DFT results

Calculations on LiH2AsO4 [C2/c] with the RPA on parting layers (on PBEsol's orbitals, with r2SCAN+D4's spacing and relaxation) yield a RPA exfoliation energy of 37.7 meV/Å².